Simulation summary

formula & symmetry & case & functional & remark & result & lab value \\
\hline
CuFeSe₂ & P4/nmm & Co-for-Cu substitution, 25% Co doping & rev-vdW-DF2 & - & density of states within about 0.4 eV of the Fermi level 0.892 states/eV per atom; spin polarisation near the Fermi level -16.83 %; net spin moment of the cell 3.046 μB; largest spin moment on one atom 1.676 μB & - \\
In₂AlPAs₂(010) & Cm & 8.4 Å thin film & HSE06@PBE & - & electron affinity 3.71 eV & - \\
SrZnNF(100) & P4/nmm & 5.5 Å thin film & HSE06@PBE & - & ionization potential 4.32 eV & - \\
TiW₂ & Fmmm & - & DFT-PBE & - & density of states within about 0.2 eV of the Fermi level 0.976 states/eV per atom; mean Fermi velocity 4.618 10⁵ m/s & - \\
rock-salt AgCl & Fm-3m & (001) surface, 10.9 Å film & HSE06@PBE & - & electron affinity 4.00 eV & AgCl (Fm-3m): electron affinity = 3 eV \\
ordered Hf₀.₅Zr₀.₅GeO₄ & I-4m2 & - & SevenNet-l3i5+D3(BJ) (machine-learned potential) & - & volume 11.8 Å³/atom & - \\
YBi₂SbS₆ & Cm & ultrathin sheet, 1 ML & vdW-DF-C09 & doubtful & ionization potential 5.96 eV & - \\
HfTiGeSi3 & C2 & - & DFT (r2SCAN) & - & formation energy -0.44 eV/atom & - \\